Calculated properties

| formula | space group | system | functional | remark | result | observed |
|---|---|---|---|---|---|---|
| SnPdAg | I4/mmm | - | PBE | - | electronic density of states near the Fermi level (within about 0.2 eV) 0.334 states/eV per atom | - |
| Co₂Na₁₄O₉ | P3̄ | - | PBE+U | - | cell volume per atom 14.4 Å3/atom | - |
| HfSeTe | P3m1 | - | LDA | - | electronic density of states near the Fermi level (within about 0.2 eV) 0.233 states/eV per atom; ⟨vF⟩ 4.282 10⁵ m/s | - |
| Ge₄SSeTe₂ | Pm | -1.5% (010) biaxial strain | PBEsol | - | longest Se–X distance (X = first-shell neighbor) 3.098 angstrom | - |
| AlGa₂As₃ | Imm2 | +1% (001) biaxial strain | PET-OMAD-S+D3(BJ) (machine-learned potential) | - | cell volume per atom 22.3 Å3/atom | - |
| Mg2GeSiO6 | R3 | - | PBE+D3(BJ) | - | computed band gap 4.59 eV | - |
| Hf₂SrBaO₆ | P4/mmm | - | PBEsol | - | me* 0.46 m_e | - |
| La2Sb | I4/mmm | +1.6% biaxial strain in the (001) plane | r²SCAN | - | electronic density of states near the Fermi level (within about 0.2 eV) 1.233 states/eV per atom | - |
| Bi₇Br₃ | C2/m | - | PBE+D3(BJ) | without LO-TO splitting | ω_max(Γ) 124 cm⁻¹ | - |
| SnZrPb₂O₆ | P4mm | - | PBEsol | doubtful: it includes the strain energy of another functional's geometry | E_f -1.97 eV atom⁻¹ | - |
| Cr2MoO9 | Cmmm | at 5 GPa | PBE | doubtful | cell volume per atom 13.3 Å3/atom | - |
| Sn₃S₂Se₄ | C2/m | +1.5% (100) biaxial strain | PET-OMAD-S+D3(BJ) (machine-learned potential) | - | cell volume per atom 23.0 Å3/atom | - |
| Zn₃NbLi₄O₈ | R3̄m | - | r²SCAN | doubtful: it includes the strain energy of another functional's geometry | E_f -2.01 eV atom⁻¹ | - |
| silicon tetrafluoride (SiF₄) | - | two-dimensional (2D) nanosheet | PBE | without LO-TO splitting | ω_max(Γ) 1077 cm⁻¹ | - |
| Bi₃Au | Pm3̄m | - | SevenNet-0 (machine-learned potential) | - | E_f 0.15 eV atom⁻¹ | - |
| lead zirconate (PbZrO₃) | P4mm | - | PBEsol | without LO-TO splitting | ω_max(Γ) 554 cm⁻¹ | - |
| Al₂Ga₃P₄As | R3m | - | LDA | - | E_f -0.48 eV atom⁻¹ | - |
| GeSiO₄ | P4̄2₁m | +1.5% [001] uniaxial strain | HSE06@PBE | - | computed minimum direct band gap 4.778 eV | - |
| AlCuPt₂ | P4/mmm | +3% [110] uniaxial strain | EAM (force field) | doubtful: it relaxed to a cell whose proportions differ from the given one's by over 8% | cell volume per atom 14.1 Å3/atom | - |
| Al₂GaScN₄ | P4̄2m | [001]–[100] shear strain: +0.75% | PBE | - | me* 0.31 m_e | - |
| Zn₅CaO₆ | P31m | - | HSE06@PBE | - | computed minimum direct band gap 2.868 eV | - |
| strontium chloride (SrCl₂) | P4₂/mnm | - | PBEsol | - | static dielectric constant 7.1 | SrCl2 (Fm-3m): static permittivity 9.19 (298 K) |
| Mg2CdZn3Se6 | P3m1 | - | MACE-MPA-0 (machine-learned potential) | - | lowest zone-center optical phonon frequency (negative if imaginary) 26.13 cm⁻¹ | - |
| GeHf₂N₄ | Pm | - | LAK | - | me* 0.41 m_e | - |